{"formula": "hydroxylated cubic bixbyite Y2O3(111) (3.1 bridging OH/nm²)", "case": "Al atom (in C2H6Al; bonded to 2 C, and to 2 O of the surface) of the adsorbed product of the step O-H* + AlMe3 → O-AlMe2* + CH4, coverage 0.52 per nm²", "xc": "PBEsol ΔSCF on r2SCAN+rVV10 geometries", "remark": "not checked against measurements; the product may have lower forms", "core-level Al 2p3/2 binding-energy shift (relative to Al bonded to 3 C in gaseous AlMe3) [eV]": -2.80}
{"formula": "clean Ge(100)-p(2×2) with buckled dimers", "case": "Al atom (bonded to 3 Cl, and to Ge of the surface) of intact adsorbed AlCl3, coverage 0.78 per nm²", "xc": "HSE06 ΔSCF on r2SCAN+rVV10 geometries", "remark": "not checked against measurements", "core-level Al 2p3/2 binding-energy shift (relative to Al bonded to 3 Cl in gaseous AlCl3) [eV]": -3.60}